## Ge5S2Se2Te (space group Cm, No. 8)
PBEsol results
lattice constant a: 6.773 Å
lattice constant b: 3.910 Å
lattice constant c: 16.52 Å